DFT results

| crystal | symmetry | case | method | remark | work function [eV] |
|---|---|---|---|---|---|
| VRh2 | Pnma | (010) surface, 8.1 Å film | HSE06 hybrid DFT | - | 4.83 |
| Y2C | - | (001) film, about 8 Å thick, with Sc for the outermost Y | HSE06 hybrid DFT | doubtful: this k-mesh is coarse for a metal | 2.84 |